Computed values

Si-site Ni at the symmetric tilt grain boundary with (114) boundary plane and [1-10] tilt axis in C11b WSi2, most stable solute configuration, Γ = 1/0.82 atoms/nm² by DFT-r2SCAN → nearest Si neighbour distance from the Ni solute 2.20 Å, nearest W neighbour distance from the Ni solute 2.59 Å, net Bader charge of the Ni solute -0.68 e, Hirshfeld magnetic moment on the Ni solute atom 0.00 Bohr magnetons, V_Voronoi of the Ni solute 12.5 Å^3